Calculated properties

1. C4H4BBr (P21212): G₀W₀@r2SCAN calculated E$_{g}$,dir − E$_{g}$ (G0W0, no excitonic effects) 0.05 eV